Within PBEsol, Ni2FeMn (Pmmm) (remark: not the ground state) is found to have a total magnetic moment per atom of 1.22 μ_B/atom.
The (100) surface of BaCuCoF6 (C2) (5.6 Å film) was studied in HSE06, where its total magnetic moment per atom equals 0.44 μ_B/atom.
GaNiCoHf (F-43m) was studied in PBEsol, where its total magnetic moment per atom equals 0.00 μ_B/atom.
Within HSE06, Co2Fe3Mn (Cmmm) is found to have a total magnetic moment per atom of 2.60 μ_B/atom.
The (100) face of SmScO3 (samarium scandate) (Pnma) (8.6 Å thick) was studied in HLE16, where its total magnetic moment per atom equals 1.00 μ_B/atom.
Co2Fe6N (101) (I4/mmm) (12.3 Å thick) was studied in r2SCAN, where its total magnetic moment per atom equals 2.30 μ_B/atom.
Within PBEsol, the (001) face of CaRuO3 (calcium ruthenium trioxide) (Pnma) (5.3 Å thick) is found to have a total magnetic moment per atom of 0.31 μ_B/atom.
ZnMnF4 (P21/c) was studied in SOGGA (remark: not the ground state), where its total magnetic moment per atom equals 0.83 μ_B/atom.
Within HSE03, a two-dimensional structure of NiMg2Br6 (C2/m) (layer count 1) is found to have a total magnetic moment per atom of 0.22 μ_B/atom.
Within r2SCAN, the (100) surface of FeRh2Sn (I4/mmm) (6.1 Å film) is found to have a total magnetic moment per atom of 1.02 μ_B/atom.
The (001) face of TlMnCl3 (thallium manganese chloride) (Pnma) (7.2 Å thick) was studied in r2SCAN, where its total magnetic moment per atom equals 1.00 μ_B/atom.
Within r2SCAN+rVV10, FeScC2 (100) (P4/nmm) (8.3 Å thick) is found to have a total magnetic moment per atom of 0.52 μ_B/atom.
Within r2SCAN, TbMg3 (Fm-3m) is found to have a total magnetic moment per atom of 1.50 μ_B/atom.
B2 neptunium monotelluride was studied in PBEsol+SOC, where its total magnetic moment per atom equals 2.19 μ_B/atom.
A (100) film of RuIn3 (about 10 Å thick, with Tl for the outermost In) was studied in vdW-DF, where its total magnetic moment per atom equals 0.04 μ_B/atom.
Within HSE06, the (010) surface of MnFe3PtNi3 (Imm2) (9.0 Å film) is found to have a total magnetic moment per atom of 2.08 μ_B/atom.
TaNiO4 (I41md) was studied in SOGGA, where its total magnetic moment per atom equals 0.17 μ_B/atom.
Within r2SCAN, Al2CuCo3 (11-20) (P3m1) (5.2 Å thick) is found to have a total magnetic moment per atom of 0.81 μ_B/atom.
Within PBEsol, the (110) surface of HfNbMnCo (F-43m) (6.5 Å film) is found to have a total magnetic moment per atom of 0.25 μ_B/atom.
Within PBEsol, the (0001) surface of VSn2 (P6422) (4.9 Å film) is found to have a total magnetic moment per atom of 0.94 μ_B/atom.
The (100) surface of BaFeSi3 (I4mm) (8.5 Å film) was studied in r2SCAN, where its total magnetic moment per atom equals 0.41 μ_B/atom.
Rh6Fe2B (111) (Fm-3m) (8.9 Å thick) was studied in PBEsol, where its total magnetic moment per atom equals 0.88 μ_B/atom.
Within PBEsol, ordered K0.5Na0.5RuO3 (C2/c) (remark: not the ground state) is found to have a total magnetic moment per atom of 0.20 μ_B/atom.
CoIrHfSc (F-43m) was studied in r2SCAN, where its total magnetic moment per atom equals 0.27 μ_B/atom.
Ni2Co3Fe (P-1) was studied in HSE06, where its total magnetic moment per atom equals 1.78 μ_B/atom.
FePd2Mn3Ni9 (Imm2) was studied in PBEsol, where its total magnetic moment per atom equals 1.22 μ_B/atom.
Within PBEsol+SOC, ZnCoMn2 (F-43m) (remark: doubtful) is found to have a total magnetic moment per atom of 0.28 μ_B/atom.
Mn2YPN (Cmcm) was studied in PBEsol+SOC, where its total magnetic moment per atom equals 0.64 μ_B/atom.
Within HSE06, Co5Nb (100) (Cmmm) (5.3 Å thick) is found to have a total magnetic moment per atom of 1.35 μ_B/atom.
OsCrTlO6 (11-20) (P312) (10.2 Å thick) was studied in PBEsol, where its total magnetic moment per atom equals 0.22 μ_B/atom.
Mn6Fe3CoGe6 (P312) was studied in PBEsol, where its total magnetic moment per atom equals 1.39 μ_B/atom.
W2Fe3V3Zr4 (R-3m) was studied in r2SCAN, where its total magnetic moment per atom equals 0.35 μ_B/atom.